Calculated properties

CsGe₂K₂LiSi₂ (P2₁2₁2₁, orthorhombic) by r²SCAN → net magnetic moment μ 0.00 μB/atom
Ba₂O₄PdZn (C2/c, monoclinic) by r²SCAN → crystallographic density Dx 6.46 g/cm^3, formation energy ΔEcp relative to the most competing phases 54 meV atom⁻¹, cohesive energy (E_coh) 4.61 eV atom⁻¹
IrSe₅Y₂ (C2, monoclinic) by r2SCAN+rVV10 → net magnetic moment μ 0.00 μB/atom
Ir₉Te₂ (P-31m, trigonal), nonmagnetic calculation by r²SCAN → crystallographic density Dx 13.56 g/cm^3, cohesive energy (E_coh) 6.11 eV atom⁻¹, DOS(EF) 0.596 per eV per atom